First-principles data

Cd4NiO5 (#166)
functional: r2SCAN+U
V/N: 12.2 A^3/atom

Mn3Be (Pm-3n)
functional: revTPSS
formation energy from the elements: -0.12 eV per atom

SiW4(210) (#87)
functional: r2SCAN
vacuum work function: 4.65 eV

Mo2O5Sr2 (#63)
functional: r2SCAN
maximum local moment m_max: 0.86 μB
saturation magnetization: 0.00 T
abs(P(E_F)): 0.00 %

GdIS (#59)
functional: r2SCAN+rVV10
maximum local moment m_max: 6.97 μB
saturation magnetization: 0.00 T
energy advantage of parallel spin alignment over the best alternative arrangement: -3 meV per magnetic atom

AgCu2O4Sb (#13)
functional: r2SCAN+rVV10
net spin moment: 0.00 μ_B/atom

Lu2NiO5 (#12)
functional: r2SCAN+U
V/N: 11.8 A^3/atom

reidite (O4SiZr), (001)-oriented surface
functional: r2SCAN
ionisation energy: 7.71 eV

B3CoFe3 (#62)
functional: r2SCAN
formation energy from the elements: -0.21 eV per atom

potassium electro-sodalite (Al3K4O12Si3)
functional: r2SCAN
V/N: 18.1 A^3/atom

BiLa2S5 (#2)
functional: r2SCAN+rVV10
net spin moment: 0.00 μ_B/atom

Mn4Fe4F25 (P1)
functional: r2SCAN+U
current spin polarization along the optimal direction: 0.00 %
maximum altermagnetic spin splitting: 0.00 eV
average altermagnetic spin splitting: 0.000 eV